Crystal; Space group; Theory; Remark; Formation energy per atom [eV/atom]
monoclinic Mo₃Co₃SnGeSi₂; No. 6; GGA-PBEsol; -; -0.2
CoRuTa4; P4/mmm; SevenNet-0 (machine-learned potential); -; 0.1
monoclinic palladium nickel germanide PdNi₃Ge₄; No. 6; PW91; doubtful: it includes the strain energy of another functional's geometry; -0.3
monoclinic Pb₄S₂SeTe; No. 12; GGA-PBEsol; -; -0.5